DFT results

| compound | symmetry | system | theory | remark | result |
|---|---|---|---|---|---|
| HfMn4P2 | P42/mnm | (001) surface, 9.0 Å film | DFT-PBEsol | - | average nearest-neighbour interatomic distance 2.254 Å; separation of the film's two opposite outermost atomic planes 7.446 Å; min. internuclear distance 2.062 Å |
| BaRu2Ge2 | Fddd | (1 0 0)-oriented surface, 9.5-Å-thick slab | DFT-HSE06 | - | work function Φ 3.84 eV |
| Pd7InSb2As2 | C2/m | (0 0 1)-oriented surface, 15.1-Å-thick slab | DFT-PBEsol | doubtful | density of states N(E) averaged over approximately E_F ± 0.2 eV 0.431 states/eV per atom |
| Zr3RhCo2Ga3 | - | (10-10)-oriented film, thickness: approx. 12 Å, indexing: ordered cell | DFT-HSE06 | - | work function Φ 4.00 eV |
| Ti8Co6PdPt | P2/m | - | DFT-r2SCAN | - | density of states N(E) averaged over approximately E_F ± 0.4 eV 0.863 states/eV per atom; spin polarisation near the Fermi level 26.81 %; highest spin moment of any atom 1.570 Bohr magnetons |
| In2Ga3Al2Sb7 | Imm2 | neutral Sb vacancy (site 3 of 7), 28-atom cell, from the pure elements | DFT-HSE06 | doubtful: it includes the strain energy of another functional's geometry | formation energy E_f 2.62 eV |
| ordered CdSn0.5Ge0.5As2 | I-4 | Va_Cd⁰ center (site 1 of 2), vs. pure elements, 32 atoms/cell | DFT-PBEsol | doubtful | formation energy E_f 1.94 eV |
| MgAg3Zn3 | P63/m | - | optPBE-vdW | doubtful: it includes the strain energy of another functional's geometry | enthalpy of formation -0.08 eV/atom |
| Pb2CdSeTe2 | P3m1 | (11-20)-oriented surface, 6.6-Å-thick slab | HISS | - | theoretical smallest direct gap 1.434 eV |
| ordered Cd0.2Zn0.8Se0.4Te0.6 | Cm | Bi_Te center (next to 3 Cd and 1 Zn), on 1 of 9 sublattice sites | DFT-r2SCAN | doubtful: the moment doesn't fit the electron count, so bands are partly filled on this k-mesh | theoretical E_gap (HOMO-LUMO) 0.000 eV |
| La5ScZn4 | - | (110)-oriented film, thickness: approx. 8 Å | DFT-PBEsol | - | work function Φ 3.12 eV |
| SnReS4 | Pmma | two-dimensional (2D) nanosheet, 1 layer thick | r²SCAN+rVV10 | - | density of states N(E) averaged over approximately E_F ± 0.2 eV 0.394 states/eV per atom |
| HgGa2S2Se2 | P1 | Cd_Hg center, on 1 of 5 sublattice sites | DFT-r2SCAN | - | a-axis length 5.684 Å; unit-cell edge length b 5.721 Å; unit-cell edge length c 6.586 Å; average distance from the dopant site to its 4 nearest neighbors 2.599 Å; relative change in volume per atom -0.042 % |
| BaAlAs2O8 | P-3m1 | - | DFT-PBEsol | - | C33 85.63 GPa; C44 17.10 GPa; largest normal-mode wavenumber at the simulation cell's Brillouin-zone center 921.5 1/cm; ν_VRH 0.326; isotropic aggregate V_P 5.175 km/s; transverse acoustic velocity v_T in polycrystalline form 2.628 km/s |
| CdCN2 | R-3m | Hf_Cd center, on 1 of 8 sublattice sites | HLE16 | - | theoretical largest spacing between adjacent energy levels near the Fermi level 2.999 eV; theoretical E_gap (HOMO-LUMO) 0.000 eV |
| CdZn6Se7 | R3m | Va_Se⁰ center (site 6 of 7), vs. pure elements, 42 atoms/cell | MACE-MPA-0 (machine-learned potential) | - | formation energy E_f 3.42 eV |